Calculated properties

The complex formed by an Al dopant on a Ti site and an Y dopant on a Ti site (Al_Ti–Y_Ti) in anatase titanium dioxide in #141 (charge -2, atom: O with 1 Ti at 1.82 Å, 1 Al at 1.85 Å and 1 Y at 2.10 Å, 1.9 Å from the defect) was studied in PBEsol ΔSCF on r²SCAN geometries (remark: such values missed their lab check), where its O 1s binding energy shift with respect to the pristine bulk equals -0.25 eV.
The complex formed by a Si dopant on an Y site and a Si dopant on an Y site (Si_Y–Si_Y) in cubic yttria in #206 (charge +2, C1 symmetry, local vibrational mode: the 4th highest of 8) was studied in r²SCAN, where its fraction of the mode's kinetic energy on one of the two Si atoms of the defect equals 0.40, its KE(O)/KE(mode) for O at 1.69 Å from defect Si (maximum over 3 such atoms) equals 0.20, its fraction of the mode's kinetic energy on an O atom 1.69 Å from the defect's Si (2nd largest fraction among 3 such atoms) equals 0.11, its fraction of the mode's kinetic energy on an O atom 1.69 Å from the defect's Si (3rd largest fraction among 3 such atoms) equals 0.10, its fraction of the mode's kinetic energy on one O atom 1.68 Å from the defect Si atom equals 0.05 and its E_kin(atom)/E_kin(mode) for the other of the two Si atoms in the defect equals 0.04.
Within r²SCAN, an O atom (bonded to 4 In; to 3 In without the defect; 3.18 Å from the defect) at an O vacancy (charge 0; the missing O was bonded to 4 In; nearest metals In at 1.9 Å, In at 2.2 Å, In at 2.3 Å, In at 2.7 Å and In at 3.9 Å) in amorphous In-Ga-Zn oxide (In:Ga:Zn = 4:1:1) (remark: not checked against measurements; a learned potential made the glass; with the core hole its sign may differ) is found to have an initial-state chemical shift of the O 1s binding energy from its mean in the defect-free film of 0.19 eV and an initial-state chemical shift of the O 1s XPS binding energy from the same atom's defect-free value of 0.09 eV.
Within HSE06 on r²SCAN geometries, an O atom (bonded to 2 Ga and 1 Zn; 2.68 Å from the defect) at interstitial H (charge +1; as a hydroxyl; nearest metals Ga at 2.5 Å, Ga at 2.6 Å, Ga at 3.1 Å, Ga at 3.4 Å and Ga at 3.5 Å) in amorphous gallium-zinc oxide (5:1 Ga:Zn) (remark: such values missed their lab check; a learned potential made the glass) is found to have a ¹⁷O C_Q of 4.76 MHz.
Within LAK on r²SCAN geometries, a Zn atom (bonded to 4 O; 3.45 Å from the defect) at an O vacancy (charge +2; the missing O was bonded to 2 Ga and 1 Zn; nearest metals Ga at 2.7 Å, Ga at 3.2 Å, Ga at 3.3 Å, Zn at 3.4 Å and Ga at 3.5 Å) in amorphous Ga-Zn oxide (Ga:Zn = 1:1) (remark: such values missed their lab check; a learned potential made the glass; includes a lasting rearrangement of the glass) is found to have a ⁶⁷Zn NQCC (C_Q) of 13.8 MHz.
Within PBEsol, gallium antimonide in #216 (uniaxial strain ⊥ (110), zero transverse strain) is found to have a true tensile stress at 1.2% strain of 1.15 GPa, a true tensile stress at 3% strain of 2.71 GPa, a true tensile stress at 6% strain of 4.93 GPa, a true tensile stress at 9% strain of 6.70 GPa, a true tensile stress at 12% strain of 8.11 GPa and a true tensile stress at 15% strain of 9.17 GPa.
H migration by the interstitial mechanism in NbB2 in P6/mmm (at the highest saddle for diffusion within the (001) plane, H next to 2 B) was studied in r²SCAN (remark: the real crystal is probably full of vacancies, unlike this ideal one), where its shortest H-B interatomic distance equals 1.33 angstrom, its separation of the hydrogen atom from the closest ideal H-neighboring boron lattice site equals 1.22 angstrom and its jump length λ of the hydrogen atom equals 1.00 angstrom.
Mo diffusion by exchange with a vacancy in ruthenium monosilicide in #221 (replacing ruthenium, with a ruthenium-site vacancy as its partner) was studied in r²SCAN (remark: not checked against measurements; may not be converged with the cell's size), where its solute–vacancy binding energy (positive = attractive) equals -0.16 eV.
SiH2Cl2* scission to SiH2Cl* + Cl* on Si-terminated NiSi2 (111) precovered by 8.7 Cl nm⁻² (slab cell with a surface area of 1.15 nm²) was studied in RPBE//rev-vdW-DF2 (remark: the surface itself rearranges; the layer rearranges into a higher form than its reference, and a lower one may exist; the barrier may be too high, as the path starts above the reactants' lowest state), where its activation energy of the reverse reaction from the separately adsorbed products equals 1.24 eV.
An O atom (neighbours Ga at 1.90 Å (which has 5 O), In at 2.12 Å (5 O), In at 2.18 Å (6 O)) in amorphous indium-gallium oxide (3:1 In:Ga) (quenched, defect-free, sample ID 8, 1 eV broadening applied, energy calibrant: measured ZnO peak) was studied in r²SCAN with a full core hole (remark: such values missed their lab check; a learned potential made the glass), where its O K-edge onset energy (σ = 0.25 Mb) equals 531.84 eV, its normalized first moment of the O K-edge XAS spectrum over 528–548 eV equals 538.28 eV, its energy position of peak 1 of 4 in the O K-edge X-ray absorption near-edge structure equals 533.7 eV, its E_peak (O K-edge XAS, 2nd of 4 peaks) equals 536.2 eV, its oxygen K-edge NEXAFS peak position (3rd peak out of 4) equals 539.5 eV and its 4th peak energy in O K-XANES (of 4 peaks) equals 543.4 eV.
The band of the Zn-C stretch of CH2 bonded to C and Zn (one mode per cell) at the reacting site after the step O-SiMe3* + ZnEt2 → O-ZnEt* + SiMe3Et (earlier: SiMe3(NMe2) binds at O-H and loses NMe2 as HNMe2) on α-cristobalite SiO2(101) slab bearing 4.9 single silanols (≡Si-OH) per square nanometer of surface (1.6 nm² per periodic cell) was studied in rev-vdW-DF2 (remark: the product may have lower forms), where its avg. bond length (stretching bonds) equals 1.935 angstrom.
A surface O atom (bonded to H and 2 La; 0.1 Å above the adsorbate-free surface's top heavy atom) beside the adsorbed product of the step O-Zr(NEtMe)3* + H2O → O-Zr(NEtMe)2(OH)* + HNEtMe (earlier: Zr(NEtMe)4 binds at O-H and loses NEtMe as HNEtMe) on hydroxylated (0001) surface of hexagonal La2O3 with 10.0 OH groups per nm² (0.83 nm⁻² coverage) was studied in PBEsol ΔSCF on r²SCAN+rVV10 geometries (remark: its lab check passed, but had no case like this; one of several forms of this termination; the surface is metastable, as it has a lower form; the product may have lower forms; a little less sure, as it converged slowly), where its O 1s core ionization energy (relative to the vacuum level of the surface with no adsorbate, calibrated using one experimental peak) equals 534.40 eV.
Within TASK, an O vacancy with added 2 Cl near the interface of SiO2 on Si(001) (model 2) (at a depth of 0.8 Å in the Si from interface 1) (remark: one site in one model; one charge is only metastable; the passivant doesn't stay bonded at the defect; includes a wider rearrangement of the stack; the same calculation in HSE06 missed its lab check) is found to have a (0/-2) charge transition level above the Si VBM of 1.61 eV.
The complex formed by a Zr dopant on an Al site and a N vacancy (Zr_Al–V_N) in wurtzite aluminum nitride in #186 (charge -1, spin 1/2, about Cs symmetry, nucleus: Zr with 4 N at 2.12 to 2.86 Å, part of the defect and with the most spin) was studied in PBEsol on HSE06 geometries, where its local spin population from Voronoi analysis equals 0.328 electrons.
Within a mean-field microkinetic model on rev-vdW-DF2 (worse than guessing on published processes), Rh thermal ALD on the Rh(111) surface with Rh(acac)3 as the precursor and HCOOH as the co-reactant (doses: 10 Pa for 2 s then 100 Pa for 10 s, with 5 s purges, acac: acetylacetonate) (remark: this model missed its lab check; the model has no sink for the precursor's carbon, so any that stays limits growth; the precursor may go on decomposing, so the real window may end far lower; the film may be impure) is found to have a lower limit of the ALD temperature window (scanned from 50 to 400 °C) of 400 °C.
Within r²SCAN, an In atom (bonded to 4 O; 3.47 Å from the defect) at interstitial H (charge +1; as a hydroxyl; nearest metals In at 2.4 Å, Zn at 2.5 Å, Zn at 2.6 Å, In at 2.6 Å and In at 2.6 Å) in amorphous In-Ga-Zn oxide (In:Ga:Zn = 3:1:1) (remark: not checked against measurements; a learned potential made the glass; without the cell's charged background, about 0.2 eV higher per unit of positive charge; with the core hole its sign may differ) is found to have an initial-state chemical shift of the In 1s binding energy from its mean in the defect-free film of 0.15 eV and an initial-state chemical shift of the In 1s XPS binding energy from the same atom's defect-free value of 0.10 eV.
thermally activated (plasma-free) ALD of CoSi2 on CoSi2(110) exposing both Co and Si, half-cycles in the order CoCl2, SiH2Cl2 (doses: 10 Pa for 2 s then 100 Pa for 10 s, with 5 s purges) was studied in a mean-field microkinetic model on rev-vdW-DF2 (worse than guessing on published processes) (remark: this model missed its lab check; growth may be false or begin too cold, as the functionals may put it too far downhill; growth from the precursor alone may be false; some by-products' volatility is assumed; saturation is unsure, as dense layers rebuild the surface; unlimited, CVD-like growth from an endless supply of gas; the amount may depend on the film's assumed reach), where its net number of Co atoms deposited per unit area per cycle at 400 °C equals 59 atoms/nm² and its net number of Si atoms deposited per unit area per cycle at 400 °C equals 120 atoms/nm².
a single O2 molecule on a free-standing h-BN monolayer containing a ten-atom hole of two fused rings, with one H on each of its 8 rim atoms (the two faces of the relaxed defect are inequivalent, one labelled upper) was studied in rev-vdW-DF2 on r²SCAN+rVV10 geometries (remark: r2SCAN+rVV10 missed its lab check on the few such cases measured; the molecule can also react with the sheet), where its upper-side physisorption binding energy, negative if binding is favourable equals -0.107 eV.
Within HSE06, 6.25 cat.% La-doped monoclinic (P21/c) HfO2 with charge-compensating vacancies on 1.56% of the oxygen sites and the dopants filling consecutive cation planes perpendicular to the c axis of the polar phase (Hf30La2O63 cell at its equilibrium lattice parameters) (remark: not checked against measurements) is found to have a short lattice constant of the pseudocubic cell of 5.173 angstrom, an intermediate pseudo-cubic cell parameter of 5.206 angstrom and a longest pseudocubic lattice constant of 5.335 angstrom.
B3-type AlN with cation-site occupancies of 8.33% Li and 8.33% V (zero external stress, random alloy modelled by one Al40Li4V4N48 SQS) was studied in r²SCAN+rVV10 (remark: not checked against measurements; an electronic state is unsure), where its unit-cell parameter a equals 4.384 angstrom.
Within r²SCAN, the complex formed by a Si vacancy and H at an interstitial site (V_Si–H_i) in zircon (ZrSiO4) (in the q = -3 charge state) is found to have a Bader charge on a single O atom at 3.7 Å from the defect centre of -1.49 e and a Bader charge on a single Zr atom at 3.8 Å from the defect centre of 2.67 e.
Within PBEsol, wurtzite Al0.75Sc0.25N with Hf on 6.25% of the cation sites and compensating vacancies on 2.08% of the cation sites ((0001) film at 0% biaxial strain, one quasi-random Al32Sc12Hf3N48 cell, uniform polarization reversal through the layered hexagonal structure) (remark: not checked against measurements) is found to have a ferroelectric switching energy barrier of 157.3 meV per formula unit, a relative energy of the reversed state (initial state = 0, dopants not redistributed) of 8.4 meV per formula unit and a spontaneous polarisation along c, taken as half the switched charge of 99.3 μC cm⁻².
Within r²SCAN+rVV10, the band of the antisymmetric Si-H stretch of SiH3 bonded to Si (2 modes per cell) at the reacting site after the step SiH3Cl(g) → SiH3* + Cl* (at the two atoms of one dimer (bare Si and bare Si)) on otherwise H-covered Si(001)-2×1 (2.4 nm² cell) (remark: not checked against measurements; the product may have lower forms) is found to have an infrared intensity per cell for polarization perpendicular to the surface of 9.6 km/mol.
The complex formed by an Al dopant on a Ga site and a Li dopant on a Ga site (Al_Ga–Li_Ga) in alpha-gallium nitride (spin-1/2 center with charge -1 and roughly C1 symmetry) was studied in PBEsol on HSE06 geometries, where its total spin-up minus spin-down population of the Al atoms equals 0.00 electrons, its total spin-up minus spin-down population of the Ga atoms equals 0.00 electrons, its total spin-up minus spin-down population of the Li atoms equals 0.01 electrons and its total spin-up minus spin-down population of the N atoms equals 0.98 electrons.
Within r²SCAN, a Zn atom (bonded to 5 O at 1.95 to 2.18 Å) in amorphous indium-zinc oxide (1:2 In:Zn) (pristine structure from quench run 4) (remark: such values missed their lab check; a learned potential made the glass) is found to have a ⁶⁷Zn NQCC (C_Q) of 17.5 MHz and an asymmetry parameter η of the electric field gradient tensor of 0.54.
Within RPBE + transition-state theory with r²SCAN vibrations, calcium disilicide in #166 (0.2 at% Ca above stoichiometry) (remark: the same calculation in r2SCAN missed its lab check on diffusion in compounds; a lower path may exist) is found to have a log10 of the mass-transport (not tracer) diffusion coefficient of Ca in cm²/s at 300 °C in the basal plane of -24.0 and a log10 of the mass-transport (not tracer) diffusion coefficient of Ca in cm²/s at 400 °C in the basal plane of -19.9.
[WOCl(OH)3(H2O)]⁻(aq) (distorted octahedron, spin multiplicity 2) was studied in B3LYP-D4/C-PCM with no outer waters, where its O-H bond distance (most positive H) equals 0.971 angstrom, its ZPE equals 177.4 kJ/mol and its coordination number of W equals 6.
[MoO2(C2O4)2]²⁻(aq) + C2H2O4(aq) ⇌ [MoO2(C2HO4)2(C2O4)]²⁻(aq) (ligand, in any protonation state: oxalate) was studied in LC-ωPBE-D3(BJ)/SMD//B3LYP-D4 with no outer waters (remark: not checked against measurements, and ωB97M-V/SMD's mean absolute error on binding constants is 9.3 log units), where its log K at 25 °C equals -4.7.
an O vacancy with added N near the interface of amorphous HfO2 on amorphous InGa3Zn2O8 (0.2 Å into the amorphous HfO2 from interface 1) was studied in HSE06 (remark: one site in one model), where its nearest-neighbor distance of the N atom, to O, charge state +4 equals 1.293 angstrom, its IAO-based partial atomic charge on N at total charge +4 equals 0.09 e and its largest atomic Hirshfeld spin population, on N, charge state +4 equals 0.46 μB.
Within RPBE + harmonic transition-state theory on rescaled rev-vdW-DF2 geometries and vibrations, outward migration of hydrogen at Mo(111) (the weakest-bound atom of a 9.7 H atoms/nm² adlayer (5 per cell), others kept on the surface, from its most stable site 2.15–4.3 Å deep to its most stable site within 2.15 Å below the surface, tunnelling neglected) (remark: not checked against measurements) is found to have a log₁₀ k (T = 200 °C, k in s⁻¹) of 11.6, a log₁₀ k (T = 300 °C, k in s⁻¹) of 11.9 and a log₁₀ k (T = 400 °C, k in s⁻¹) of 12.2.
the second transition state in the aqueous oxidation of the Si-H bond of Si(SiH3)3-H (a cluster model of silicon) by HO2⁻ (2 further explicit waters, etchant at 1 mol/L, multistep oxidation; at this point: H-O forms, Si-H breaks, O-O breaks and H transfer) was studied in ωB97M-V/SMD//B3LYP-D4 (remark: probably too high, as this functional overestimates saddles with a long O-O bond), where its Wiberg bond order between the central Si and the leaving H equals 0.57, its intrinsic atomic orbital (IAO) charge on the Si center equals 0.40 e and its leaving-hydrogen IAO charge equals -0.09 e.
Within r²SCAN on HSE06 geometries, the complex formed by an In dopant on a Sn site and an In dopant on a Sn site (In_Sn–In_Sn) in cassiterite (tin dioxide) (charge 0, spin 1, about Cs symmetry, nucleus: Sn with 6 O at 2.01 to 2.18 Å, 3.96 Å from the atom with the most spin) (remark: the isotropic part lacks core polarization) is found to have an isotropic ¹¹⁹Sn hyperfine coupling constant A_iso of 62.0 MHz and an anisotropic ¹¹⁹Sn hyperfine coupling constant b (A∥ = a + 2b) of 2.13 MHz.